formula  symmetry  method  result
Ta3W2Mo3  Immm  r2SCAN meta-GGA  interband contribution to ε2 at 0.5 eV 44; interband contribution to ε2 at 0.75 eV 32; interband contribution to ε2 at 1 eV 37; interband contribution to ε2 at 1.25 eV 31; interband contribution to ε2 at 1.5 eV 31; interband contribution to ε2 at 2 eV 23
Ca6PdIn5  Immm  r2SCAN meta-GGA  interband contribution to ε2 at 0.5 eV 51; interband contribution to ε2 at 0.75 eV 21; interband contribution to ε2 at 1 eV 15; interband contribution to ε2 at 1.25 eV 16; interband contribution to ε2 at 1.5 eV 12; interband contribution to ε2 at 2 eV 8.9
Mg₂PdAl₃  P6₃/mmc  r2SCAN meta-GGA  interband contribution to ε2 at 0.5 eV 46; interband contribution to ε2 at 0.75 eV 38; interband contribution to ε2 at 1 eV 49; interband contribution to ε2 at 1.25 eV 48; interband contribution to ε2 at 1.5 eV 34; interband contribution to ε2 at 2 eV 32
Ca₂MgPd₂Ga₅  P4/mbm  r2SCAN meta-GGA  interband contribution to ε2 at 0.5 eV 81; interband contribution to ε2 at 0.75 eV 64; interband contribution to ε2 at 1 eV 45; interband contribution to ε2 at 1.25 eV 35; interband contribution to ε2 at 1.5 eV 29; interband contribution to ε2 at 2 eV 20
LaPd6In  P4/mmm  r2SCAN meta-GGA  interband contribution to ε2 at 0.5 eV 15; interband contribution to ε2 at 0.75 eV 28; interband contribution to ε2 at 1 eV 28; interband contribution to ε2 at 1.25 eV 39; interband contribution to ε2 at 1.5 eV 31; interband contribution to ε2 at 2 eV 26
La₂Ir₄AlSn₃  P4̄m2  r2SCAN meta-GGA  interband contribution to ε2 at 3 eV 12; interband contribution to ε2 at 5 eV 7.8
TaWMoMn  F-43m  r2SCAN meta-GGA  interband contribution to ε2 at 3 eV 28; interband contribution to ε2 at 5 eV 17
Cu3Au-type HfIr₃  -  r2SCAN meta-GGA  interband contribution to ε2 at 3 eV 24; interband contribution to ε2 at 5 eV 16
La₃Ir₃Sb₄  I4̄3d  r2SCAN meta-GGA  interband contribution to ε2 at 0.5 eV 65; interband contribution to ε2 at 0.75 eV 46; interband contribution to ε2 at 1 eV 19; interband contribution to ε2 at 1.25 eV 19; interband contribution to ε2 at 1.5 eV 17; interband contribution to ε2 at 2 eV 8.6
CaLaB₁₂  P4/mmm  r2SCAN meta-GGA  interband contribution to ε2 at 0.5 eV 14; interband contribution to ε2 at 0.75 eV 7.1; interband contribution to ε2 at 1 eV 1.9; interband contribution to ε2 at 1.25 eV 0.78; interband contribution to ε2 at 1.5 eV 0.40; interband contribution to ε2 at 2 eV 0.53
HfRhSn  P6̄2c  r2SCAN meta-GGA  interband contribution to ε2 at 3 eV 16; interband contribution to ε2 at 5 eV 12
o-MAX ScMo₂AlC₂  -  r2SCAN meta-GGA  interband contribution to ε2 at 3 eV 16; interband contribution to ε2 at 5 eV 13
ZrCu₃  Pmmn  r2SCAN meta-GGA  interband contribution to ε2 at 0.5 eV 52; interband contribution to ε2 at 0.75 eV 36; interband contribution to ε2 at 1 eV 27; interband contribution to ε2 at 1.25 eV 22; interband contribution to ε2 at 1.5 eV 17; interband contribution to ε2 at 2 eV 17
ZnIn  P6₃/mmc  r2SCAN meta-GGA  interband contribution to ε2 at 0.5 eV 48; interband contribution to ε2 at 0.75 eV 62; interband contribution to ε2 at 1 eV 67; interband contribution to ε2 at 1.25 eV 61; interband contribution to ε2 at 1.5 eV 51; interband contribution to ε2 at 2 eV 20
Ta3CoB7  Cmcm  r2SCAN meta-GGA  interband contribution to ε2 at 0.5 eV 82; interband contribution to ε2 at 0.75 eV 61; interband contribution to ε2 at 1 eV 44; interband contribution to ε2 at 1.25 eV 39; interband contribution to ε2 at 1.5 eV 34; interband contribution to ε2 at 2 eV 27
HfZr₂Pd₄P₄  Pm  r2SCAN meta-GGA  interband contribution to ε2 at 3 eV 15; interband contribution to ε2 at 5 eV 8.3